Computed values

At the rev-vdW-DF2 level, solid Os(C5H4Br)(C5H5) (C5H4Br has SMILES Brc1ccc[cH-]1) (molecular crystal, space group P21/m, 2 formula units per primitive cell, hypothetical packing copied from the Ru analogue) (remark: this method missed its lab check on differences between like compounds; melting and decomposition are ignored; this method overstates metal-organics' vapor pressures, on average over tenfold; this functional's sublimation energies depend on the pseudopotentials) shows a log10 of the vapor pressure in Pa at 25 °C of -1.1, a log10 of the vapor pressure in Pa at 50 °C of 0.2, a log10 of the vapor pressure in Pa at 100 °C of 2.2, a log10 of the vapor pressure in Pa at 150 °C of 3.8 and a T_sub at a vapor pressure of 1 Torr of 370 K.
According to r2SCAN meta-GGA, the V_O+H complex in a-InSnO with In:Sn = 1:1 (avg. over sites) (remark: a learned potential made the glass; not checked against measurements) has an insertion energy per H into the vacancy from H2 gas, empty charge state 0, filled charge state +1, E_F = CBM (negative means favourable) of -0.50 eV and an insertion energy per H into the vacancy from H2 gas, empty charge state +2, filled charge state +1, E_F = CBM (negative means favourable) of -0.09 eV.